Simulation summary

OH-terminated α-cristobalite SiO2(101) bearing 4.9 single Si–OH groups per square nanometer, C atom (in C12H29HfN3; bonded to 3 H and C; one of 6 alike) of the adsorbed product of the step O-Hf(NEt2)3* + H → O-Hf(NEt2)2(NEtCHMe)* + H2 (earlier: Hf(NEt2)4 binds at O-H and loses NEt2 as HNEt2), adsorption density 0.61 nm⁻²; r2SCAN ΔSCF on r2SCAN+rVV10 geometries (remark: its lab check passed, but had no case like this; the product may have lower forms); C 1s core-level binding energy (CLBE, from the surface's pre-adsorption vacuum level, aligned to one measured peak) 289.91 eV